First-principles data

Within PBEsol on HSE06 geometries, the (Ge_Y + O_i) complex in cubic Y2O3 (charge +2, spin 1/2, on the Y site with 6 O at a mean 2.28 Å, about C1 symmetry, nucleus: Y with 7 O at 2.23 to 2.54 Å, 2.26 Å from the atom with the most spin) (remark: the isotropic part lacks core polarization) is found to have an A_iso(⁸⁹Y) of 3.57 MHz and an axial component b of the ⁸⁹Y hyperfine tensor (where A∥ = a + 2b) of 0.17 MHz.

Within r²SCAN on HSE06 geometries, the (Y_Hf + H_i) complex in Hf1 O4 Zr1 (space group Pc) (polar orthorhombic phase, Hf and Zr in alternate (001) planes, charge +1, spin 1/2, about C1 symmetry, nucleus: Y with 8 O at 2.14 to 3.06 Å and 1 H at 2.74 Å, part of the defect, 2.38 Å from the atom with the most spin) (remark: the isotropic part lacks core polarization) is found to have an A_iso(⁸⁹Y) of 0.99 MHz and an axial component b of the ⁸⁹Y hyperfine tensor (where A∥ = a + 2b) of -0.59 MHz.